Simulation summary

B11Ti6Tl in R-3m, No. 166 by PBEsol => average volume per atom 9 Å^3/atom
GaInMn2Ni4 in P4/mmm, No. 123 by r²SCAN => elastic shear modulus 69 GPa, Young's modulus 179 GPa